Calculated properties

An O atom (bonded to 2 In, 1 Ga and 1 Zn at 1.90 to 2.23 Å) in amorphous mixed oxide of indium, gallium and zinc in the atomic proportions 5:1:3 (pristine, quenched model 4) was studied in r2SCAN with semicore states (remark: such values missed their lab check; a learned potential made the glass), where its ¹⁷O quadrupole coupling constant (C_Q) equals 2.14 MHz.
An O atom (bonded to 2 In and 1 Ga at 1.84 to 2.36 Å) in amorphous In-Ga-Zn oxide (In:Ga:Zn = 5:1:6) (defect-free, quenched sample 3) was studied in r2SCAN meta-GGA (remark: such values missed their lab check; a learned potential made the glass), where its ¹⁷O quadrupole coupling constant (C_Q) equals 4.72 MHz and its quadrupolar asymmetry parameter ηQ equals 0.10.
An O atom (bonded to 1 In, 2 Ga and 1 Zn; 3.16 Å from the defect) at interstitial H (charge -1; as a hydroxyl; nearest metals Ga at 2.3 Å, In at 2.6 Å, In at 2.7 Å, Ga at 2.7 Å and In at 2.9 Å) in amorphous mixed oxide of indium, gallium and zinc in the atomic proportions 2:2:1 was studied in LAK on r2SCAN geometries (remark: such values missed their lab check; a learned potential made the glass; the structure isn't a minimum in HSE06; metals trap two of the electrons, and in HSE06 such forms are almost never as stable as charge +1), where its ¹⁷O quadrupole coupling constant (C_Q) equals 2.57 MHz.
Within LAK on r2SCAN geometries, an O atom (bonded to 3 In and 1 Ga; 3.74 Å from the defect) at interstitial H (charge -1; as a hydroxyl; nearest metals Ga at 2.4 Å, Ga at 2.5 Å, Zn at 2.8 Å, Ga at 2.9 Å and Ga at 3.1 Å) in InGaZnO₄ in the amorphous phase (remark: such values missed their lab check; a learned potential made the glass; metals trap two of the electrons, and in HSE06 such forms are almost never as stable as charge +1; the sign means little, as η is near 1) is found to have a ¹⁷O quadrupole coupling constant (C_Q) of -1.67 MHz.
Within HSE06 on r2SCAN geometries, an O atom (bonded to 4 Zn; 3.70 Å from the defect) (the lower in coupling of 2 such) at interstitial H (charge -1; as a hydroxyl; nearest metals Zn at 2.3 Å, Zn at 2.4 Å, Ga at 2.5 Å, Zn at 2.5 Å and Zn at 2.6 Å) in amorphous Ga-Zn mixed oxide with a molar Ga-to-Zn ratio of 1:5 (remark: such values missed their lab check; a learned potential made the glass; it may ionize in a larger cell; metals trap two of the electrons, and in HSE06 such forms are almost never as stable as charge +1; includes a lasting rearrangement of the glass) is found to have a ¹⁷O quadrupole coupling constant (C_Q) of -2.42 MHz.
An O atom (bonded to 3 Ga at 1.88 to 1.90 Å) (the 3rd highest in coupling of 3 such) in Ga₂O₃ in the amorphous phase (pristine, quenched model 1) was studied in HSE06 on r2SCAN geometries (remark: such values missed their lab check; a learned potential made the glass; the sign means little, as η is near 1), where its ¹⁷O quadrupole coupling constant (C_Q) equals -3.45 MHz.
An O atom (bonded to 2 In, 1 Ga and 1 Zn; to 2 In and 1 Zn without the defect; 3.57 Å from the defect) at interstitial H (charge +1; as a hydroxyl; nearest metals In at 2.6 Å, In at 2.8 Å, Ga at 2.8 Å, In at 2.9 Å and Ga at 3.1 Å) in amorphous In-Ga-Zn oxide (In:Ga:Zn = 2:1:1) was studied in HSE06 on r2SCAN geometries (remark: such values missed their lab check; a learned potential made the glass), where its ¹⁷O quadrupole coupling constant (C_Q) equals 1.31 MHz.
Within HSE06 on r2SCAN geometries, an O atom (bonded to 1 In, 1 Ga and 1 Zn; 3.07 Å from the defect) at an O vacancy holding one H (charge +1; as H on metal; the missing O was bonded to 1 In and 2 Zn; nearest metals Zn at 1.8 Å, Zn at 1.9 Å, In at 2.8 Å, Zn at 2.8 Å and Zn at 3.3 Å) in amorphous mixed oxide of indium, gallium and zinc in the atomic proportions 1:1:2 (remark: such values missed their lab check; a learned potential made the glass) is found to have a ¹⁷O quadrupole coupling constant (C_Q) of 4.65 MHz.
Within HSE06 on r2SCAN geometries, an O atom (bonded to 1 In, 2 Ga and 1 Zn; 3.47 Å from the defect) at interstitial H (charge -1; as a hydroxyl; nearest metals Ga at 2.4 Å, Ga at 2.5 Å, Ga at 2.5 Å, Ga at 2.7 Å and In at 3.3 Å) in amorphous mixed oxide of indium, gallium and zinc in the atomic proportions 1:3:2 (remark: such values missed their lab check; a learned potential made the glass; it may ionize in a larger cell; metals trap two of the electrons, and in HSE06 such forms are almost never as stable as charge +1; the sign means little, as η is near 1) is found to have a ¹⁷O quadrupole coupling constant (C_Q) of -3.34 MHz.
An O atom (bonded to 4 In at 2.10 to 2.31 Å) in amorphous In-Zn mixed oxide with a molar In-to-Zn ratio of 1:1 (pristine, quenched model 3) was studied in HSE06 on r2SCAN geometries (remark: such values missed their lab check; a learned potential made the glass), where its ¹⁷O quadrupole coupling constant (C_Q) equals 6.00 MHz.
Within HSE06 on r2SCAN geometries, an O atom (bonded to 3 Ga at 1.86 to 1.90 Å) in amorphous In-Ga mixed oxide with a molar In-to-Ga ratio of 1:5 (pristine, quenched model 2) (remark: such values missed their lab check; a learned potential made the glass) is found to have a ¹⁷O quadrupole coupling constant (C_Q) of 4.91 MHz.
Within HSE06 on r2SCAN geometries, an O atom (bonded to 4 In; 3.36 Å from the defect) at interstitial H (charge +1; as a hydroxyl; nearest metals In at 2.5 Å, In at 2.6 Å, In at 2.7 Å, In at 2.8 Å and In at 3.0 Å) in In₂O₃ in the amorphous phase (remark: such values missed their lab check; a learned potential made the glass) is found to have a ¹⁷O quadrupole coupling constant (C_Q) of -3.80 MHz.
An O atom (bonded to 1 In and 2 Ga; 3.31 Å from the defect) at interstitial H (charge -1; as H on metal; nearest metals In at 1.9 Å, In at 1.9 Å, Ga at 2.8 Å, Ga at 2.9 Å and In at 3.2 Å) in amorphous mixed oxide of indium, gallium and zinc in the atomic proportions 4:2:3 was studied in HSE06 on r2SCAN geometries (remark: such values missed their lab check; a learned potential made the glass; usually not the lowest form at this charge), where its ¹⁷O quadrupole coupling constant (C_Q) equals 4.42 MHz.
Within r2SCAN meta-GGA, an O atom (bonded to 2 Ga and 1 Zn at 1.80 to 2.11 Å) in amorphous Ga-Zn mixed oxide with a molar Ga-to-Zn ratio of 5:1 (pristine, quenched model 2) (remark: such values missed their lab check; a learned potential made the glass) is found to have a ¹⁷O quadrupole coupling constant (C_Q) of -4.21 MHz and a quadrupolar asymmetry parameter ηQ of 0.84.
An O atom (bonded to 1 In and 2 Zn; 3.25 Å from the defect) at an O vacancy holding one H (charge +1; as H on metal; the missing O was bonded to 2 In and 2 Zn; nearest metals Zn at 1.8 Å, In at 2.2 Å, In at 2.4 Å, Zn at 2.6 Å and Zn at 3.0 Å) in amorphous In-Zn mixed oxide with a molar In-to-Zn ratio of 1:3 was studied in HSE06 on r2SCAN geometries (remark: such values missed their lab check; a learned potential made the glass), where its ¹⁷O quadrupole coupling constant (C_Q) equals 3.54 MHz.
Within HSE06 on r2SCAN geometries, an O atom (bonded to 3 In; 2.72 Å from the defect) at an O vacancy holding one H (charge -1; as H on metal; the missing O was bonded to 3 In and 1 Ga; nearest metals In at 2.1 Å, Ga at 2.2 Å, In at 2.5 Å, In at 2.7 Å and In at 3.7 Å) in amorphous In-Ga mixed oxide with a molar In-to-Ga ratio of 3:1 (remark: such values missed their lab check; a learned potential made the glass; it may ionize in a larger cell; metals trap two of the electrons, and in HSE06 such forms are almost never as stable as charge +1) is found to have a ¹⁷O quadrupole coupling constant (C_Q) of 5.78 MHz.
An O atom (bonded to 3 In and 1 Ga; 2.89 Å from the defect) at interstitial H (charge -1; as H on metal; nearest metals Zn at 1.8 Å, In at 1.8 Å, Ga at 2.3 Å, Zn at 2.6 Å and In at 3.5 Å) in amorphous mixed oxide of indium, gallium and zinc in the atomic proportions 3:1:2 was studied in HSE06 on r2SCAN geometries (remark: such values missed their lab check; a learned potential made the glass; usually not the lowest form at this charge; the sign means little, as η is near 1), where its ¹⁷O quadrupole coupling constant (C_Q) equals 1.98 MHz.
An O atom (bonded to 1 In and 2 Ga; to 2 In and 2 Ga without the defect; 3.39 Å from the defect) at interstitial H (charge +1; as a hydroxyl; nearest metals In at 2.7 Å, In at 2.7 Å, In at 2.7 Å, Ga at 3.0 Å and In at 3.3 Å) in amorphous In-Ga mixed oxide with a molar In-to-Ga ratio of 1:1 was studied in r2SCAN meta-GGA (remark: such values missed their lab check; a learned potential made the glass), where its ¹⁷O quadrupole coupling constant (C_Q) equals 5.09 MHz and its quadrupolar asymmetry parameter ηQ equals 0.15.
Within LAK on r2SCAN geometries, an O atom (neighbours In at 2.04 Å (which has 4 O), In at 2.07 Å (5 O), In at 2.15 Å (5 O); 2.58 Å from the defect) at an O vacancy holding one H (charge +1; as H on metal; the missing O was bonded to 3 In; nearest metals In at 2.0 Å, In at 2.3 Å, In at 2.4 Å, In at 3.1 Å and In at 3.6 Å) in amorphous In-Ga-Zn oxide (In:Ga:Zn = 10:1:1) (remark: such values missed their lab check; a learned potential made the glass) is found to have a ¹⁷O quadrupole coupling constant (C_Q) of 4.85 MHz and a quadrupolar asymmetry parameter ηQ of 0.31.
Within HSE06 on r2SCAN geometries, an O atom (bonded to 2 In, 1 Ga and 1 Zn at 1.93 to 2.25 Å) in amorphous mixed oxide of indium, gallium and zinc in the atomic proportions 2:1:2 (pristine, quenched model 1) (remark: such values missed their lab check; a learned potential made the glass) is found to have a ¹⁷O quadrupole coupling constant (C_Q) of -1.33 MHz.
An O atom (bonded to 4 Zn at 1.88 to 2.33 Å) in amorphous mixed oxide of indium, gallium and zinc in the atomic proportions 1:2:1 (pristine, quenched model 3) was studied in r2SCAN with semicore states (remark: such values missed their lab check; a learned potential made the glass), where its ¹⁷O quadrupole coupling constant (C_Q) equals 2.45 MHz.
Within LAK on r2SCAN geometries, an O atom (bonded to 1 In and 4 Zn at 1.97 to 2.29 Å) in amorphous In-Zn oxide (In:Zn = 1:5) (defect-free, quenched sample 2) (remark: such values missed their lab check; a learned potential made the glass) is found to have a ¹⁷O quadrupole coupling constant (C_Q) of -1.61 MHz.
An O atom (bonded to 1 In and 2 Ga; 3.27 Å from the defect) at interstitial H (charge -1; as H on metal; nearest metals Ga at 1.5 Å, Ga at 2.2 Å, Ga at 2.8 Å, Ga at 3.1 Å and Ga at 3.7 Å) in amorphous In-Ga mixed oxide with a molar In-to-Ga ratio of 1:2 was studied in HSE06 on r2SCAN geometries (remark: such values missed their lab check; a learned potential made the glass; usually not the lowest form at this charge; includes a lasting rearrangement of the glass), where its ¹⁷O quadrupole coupling constant (C_Q) equals -5.72 MHz.
An O atom (bonded to 2 In and 2 Zn at 1.91 to 2.27 Å) in amorphous In-Ga-Zn oxide (In:Ga:Zn = 2:1:3) (defect-free, quenched sample 1) was studied in HSE06 on r2SCAN geometries (remark: such values missed their lab check; a learned potential made the glass), where its ¹⁷O quadrupole coupling constant (C_Q) equals -2.59 MHz.